First-principles data

* bcc barium: DFT (PBE) elastic constant C44 10.39 GPa, Poisson's ratio (Hill average) 0.234, longitudinal speed of sound in a polycrystal 2.143 km/s, transverse speed of sound in a polycrystal 1.263 km/s, elastic Debye temperature 104.4 K [expt.: C44 = 9.5 GPa (single crystal), Poisson's ratio = 0.28 (A2, 298 K), longitudinal speed of sound = 2080 m/s, or 2.08 km/s (295 K), transverse speed of sound = 1160 m/s, or 1.16 km/s (W type (bcc)), Debye temperature = 110 K (approximate value)]